Calculated properties

rhombohedral SnSi4CGe4 in R3m, #160 / PET-OMat-S (machine-learned potential) / cell volume per atom 20.8 Å³ per atom
hexagonal K6MnTe4 in P63mc, #186, spin polarization neglected / SCAN / calculated E_gap 0.00 eV
Cs2RbInF6 in Fm-3m, -3% uniaxial strain along [111] / r2SCANh / calculated E_gap 7.34 eV
hexagonal KNi2In9 in P6/mmm, #191, -2% equibiaxial strain in (11-20) / GGA-PBEsol / (11-20) out-of-plane strain 1.781 %
cubic NaLaHfTiO6 in F-43m, #216 / LAK (remark: doubtful: it includes the strain energy of another functional's geometry) / E_form -3.47 eV/atom
monoclinic Mo4SSe7 in Cm, #8, external pressure of 4 GPa / r2SCAN+rVV10 / cell volume per atom 19.0 Å³ per atom
rhombohedral Hf3Zr2N5 in R-3m, #166 / GGA-PBE / E_form -1.77 eV/atom
tetragonal cesium superoxide / LDA / lowest zone-center optical phonon frequency (negative if imaginary) 153.9 1/cm